Simulation summary

Within HISS, ZnPd2Mg6(11-20) surface (P-3m1, trigonal) (d_slab = 9.2 Å) is found to have a work function of 3.91 eV.
Within LDA, the (010) surface of HfZr2Rh3 (Immm) (8.7 Å film) is found to have a work function of 3.93 eV.
Within r2SCAN, Rh2KP2(101) surface (I4/mmm, tetragonal) (d_slab = 11.1 Å) is found to have a work function of 4.41 eV.
Within PBEsol, Zn4Pd3Mg2(010) surface (C2/m, monoclinic) (d_slab = 3.9 Å) is found to have a work function of 3.39 eV.
Cu5Ni(10-10) surface (P-3m1, trigonal) (d_slab = 6.5 Å) was studied in PBEsol, where its work function equals 4.73 eV.
Within r2SCAN, the (10-10) surface of MgCu2In (P63/mmc) (11.3 Å film) is found to have a work function of 3.93 eV.
Sn2Ni3Cu2(010) surface (Cm, monoclinic) (d_slab = 5.8 Å) was studied in HISS, where its work function equals 4.30 eV.
Within r2SCAN, Ag3Au4Pd(100) surface (I4/mmm, tetragonal) (d_slab = 10.1 Å) is found to have a work function of 4.76 eV.